clean RuAl(110), surface Ru atom (bonded to H, 6 Al and 4 Ru; level with the adsorbate-free surface's top heavy atom; one of 2 alike) beside reacted B2H6 (split into B2H4 (on Ru) and 2 × H (on Ru)), surface concentration Γ = 1.00 nm⁻² by PBEsol ΔSCF on r2SCAN+rVV10 geometries (remark: its lab check passed, but had no case like this; other products may be lower) -> core-level Ru 3d5/2 binding-energy shift (relative to the substrate's own line) -0.08 eV